DFT (LDA) predicts that Pca2₁ ZrO2 with 6.25% Y on cation sites, compensated by vacancies on 1.56% of O sites (Zr30Y2O63 SQS (one configuration), (111) film strained biaxially by 0%, collective polarization reversal, anions crossing the cation planes, Pbcm-mediated) (remark: not checked against measurements) has a polarisation switching barrier of 137.3 meV per formula unit, an energy of the polarization-reversed state with respect to the starting state, for a fixed dopant arrangement of 2.2 meV per formula unit and a ½ΔP on switching, c-axis component of 66.8 μC/cm².
DFT-r2SCAN predicts that wurtzite-structure GaN containing 8.33 at.% calcium and 8.33 at.% germanium relative to total cations (fully relaxed, one Ga40Ca4Ge4N48 SQS, lowest unconstrained polarization switching pathway found for 48 f.u.) (remark: not checked against measurements) has a polarisation switching barrier of 89.8 meV per formula unit.
DFT-PBEsol predicts that polar orthorhombic (Pca21) HfO2 with Er on 6.25% of the cation sites and compensating vacancies on 1.56% of the O sites (stress-free, one quasi-random Hf30Er2O63 cell, uniform polarization reversal with the polar and spacer layers swapping roles) (remark: not checked against measurements; another path to the same state is lower) has a polarisation switching barrier of 94.0 meV per formula unit.
DFT-PBEsol gives polar orthorhombic (Pca21) ZrO2 with Ge on 6.25% of the cation sites ((111) film at 0% biaxial strain, one quasi-random Zr30Ge2O64 cell, uniform polarization reversal with oxygen crossing the cation planes, through Pbcm) (remark: not checked against measurements) a polarisation switching barrier of 149.1 meV per formula unit, an energy of the polarization-reversed state with respect to the starting state, for a fixed dopant arrangement of 0.3 meV per formula unit and a ½ΔP on switching, c-axis component of 75.9 μC/cm².